Simulation summary

When stannous metaphosphate (Pbca) is calculated with r2SCAN+rVV10, the electron mass within layers is 0.86 m_e, the electron density of states mass is 0.85 m_e, the effective density of conduction states at 300 K is 2e+19 per cm³, the distance to the next conduction band is 0.12 eV, the hole mass is 5.1 m_e and the hole mass within layers is 3.8 m_e.